Simulation summary

| Compound | Symmetry | System | Method | Remark | Mean density of states in a window of roughly ±0.4 eV centred on E$_{F}$ [states/eV per atom] |
|---|---|---|---|---|---|
| La2Rh3Al | R-3m | neutral Rh-on-La antisite, 24-atom cell | vdW-DF-cx | - | 0.529 |
| orthorhombic AuRh$_{2}$Ba$_{5}$ | Fmmm | - | DFT (PBEsol) | - | 0.656 |
| tetragonal Au$_{4}$RhSc$_{5}$ | P4/mmm | V$_{Au}^{×}$ center (14-fold site), 40-atom simulation cell | r2SCAN meta-GGA | - | 0.680 |
| ScNi2Ag | P4/mmm | - | DFT-LDA | - | 0.434 |
| B2 PdSc | - | Au$_{Pd}$ center, substitution level 1/16 | r2SCAN meta-GGA | - | 0.644 |
| orthorhombic Cd$_{2}$Mg$_{2}$S$_{3}$Te | Cmmm | V$_{S}^{×}$ center (next to 4 Cd and 2 Mg), 32-atom simulation cell | r2SCAN meta-GGA | doubtful: the average over energy may be far from the value at the Fermi level itself, and can even change the other way | 0.031 |
| trigonal SiTe | P$\bar{3}$m1 | I$_{Te}$ center (site 3 of 3), substitution level 1/24 | r2SCAN meta-GGA | - | 0.173 |
| monoclinic V$_{2}$NiSe$_{6}$ | C2/m | Ti$_{V}$ center, substitution level 1/6 | HSE06+D3(BJ) | - | 0.162 |